DFT results

Formula & System & Theory & Remark & Gallium-69 contact hyperfine constant [MHz] & Anisotropic part (A∥ − a$_{iso}$)/2 of the ⁶⁹Ga hyperfine interaction [MHz] \\
\hline
beta-gallia & Ca$_{Ga}$-C$_{O}$ associate, charge 0, spin 1/2, on the O site with 3 Ga at a mean 1.91 Å and the Ga site with 6 O at a mean 2.00 Å, about C1 symmetry, nucleus: Ga with 3 O at 1.84 to 1.87 Å and 1 C at 1.95 Å, 1.95 Å from the atom with the most spin & r²SCAN on HSE06 geometries & the isotropic part lacks core polarization; in a test radical the isotropic part was over 25% off the all-electron value & -115 & 9.08 \\
wurtzite gallium mononitride & F$_{i}$-As$_{N}$ associate, charge 0, spin 1/2, about Cs symmetry, nucleus: Ga with 4 N at 1.97 to 2.01 Å and 1 F at 2.04 Å, 3.79 Å from the atom with the most spin, mean of 2 alike & DD-PBE0 on HSE06 geometries & this charge is never the stable one; the isotropic part lacks core polarization & -12.6 & 0.47 \\
zincblende gallium monophosphide & P$_{Ga}$ center, charge -1, spin 1/2, about C3v symmetry, nucleus: Ga with 4 P at 2.32 to 2.38 Å, 4.66 Å from the atom with the most spin, mean of 3 alike & HSE06 hybrid DFT & the isotropic part lacks core polarization & -4.43 & 0.31 \\
ZB gallium monoarsenide & W$_{Ga}$ center, charge 0, spin 1/2, about D2d symmetry, nucleus: Ga with 4 As at 2.45 to 2.46 Å, 8.02 Å from the atom with the most spin, mean of 4 alike & PBEsol on HSE06 geometries & the ground state is unsure; the isotropic part lacks core polarization & 8.82 & 0.55 \\